PBEsol on r2SCAN geometries run on cubic NiAl (Pm-3m), vacancy-mediated Al self-diffusion, self-diffusion, μ limits set by elemental reference phases or by vacancy formation energy reaching zero, no competing compounds included (remark: the same calculation in r2SCAN missed its lab check; an upper bound; diffusion in real samples may be far faster) finished: activation energy for diffusion including vacancy formation in the nickel-rich limit = 2.83 eV, activation energy for diffusion including vacancy formation in the aluminum-rich limit = 3.95 eV